Calculated properties

nickel(III) phosphate [Pnma] (at 600 K) was studied in r2SCAN+U, where its lattice thermal conductivity (a) equals 3.4 W/(m K), its lattice thermal conductivity (b) equals 3.7 W/(m K) and its lattice thermal conductivity (c) equals 3.7 W/(m K).
Within r2SCAN, columbite-type magnesium metavanadate [Pbcn] (at 300 K) is found to have a lattice thermal conductivity (a) of 4.4 W/(m K), a lattice thermal conductivity (b) of 3.7 W/(m K) and a lattice thermal conductivity (c) of 7.1 W/(m K).